DFT results

Crystal; Space group; Case; Functional; D(E) averaged from about 0.2 eV below to about 0.2 eV above E_F [states/eV per atom]
GaIrGe2; Cmcm; (110) surface, 10.7 Å film; vdW-DF3-opt2; 0.314